With rev-vdW-DF2, we obtain for incoming H atom adsorbed on Mo(110) with 9.1 C per nm² already on the surface (A = 1.75 nm²) (remark: this method missed its lab check on clean surfaces; the surface itself rearranges; the layer rearranges into a lower form than its reference; may include a further rebuilding of the surface; the clean surface's cell may differ in width) a ΔΔE_ads vs. clean surface (positive = weaker binding) of -0.56 eV.
Calculations on H2 adsorbed on Ru(0001) precovered with 2.5 chd per nm² (1.59 nm² cell, chd: 1,3-cyclohexadiene) with r2SCAN+rVV10//rev-vdW-DF2 (remark: the same calculation in rev-vdW-DF2 missed its lab check on clean surfaces; an adsorbed state may be short-lived; it may split as it lands; the clean surface's cell may differ in width) yield a ΔΔE_ads vs. clean surface (positive = weaker binding) of 0.28 eV.
With rev-vdW-DF2, we obtain for a chemisorbed H atom on cyclopentadienyl-modified Rh(111) (1.9 ligands/nm²) (A = 1.57 nm²) (remark: this method missed its lab check on clean surfaces; the clean surface's cell may differ in width) a ΔΔE_ads vs. clean surface (positive = weaker binding) of 0.02 eV.
With r2SCAN+rVV10//rev-vdW-DF2, we obtain for Ir(EtCp)(chd) adsorbed on Ir(111) precovered with 5.6 NH per nm² (1.61 nm² cell, chd: 1,3-cyclohexadiene) (remark: the same calculation in rev-vdW-DF2 missed its lab check on clean surfaces; the layer has a lower arrangement that the search missed; the search may have missed a lower arrangement of the layer; it binds differently on the clean surface) a ΔΔE_ads vs. clean surface (positive = weaker binding) of 0.42 eV.